Computed values

Q: What does DFT-PBEsol give for Ti2CN in P4/mmm?
A: The formation energy is -1.5 eV per atom.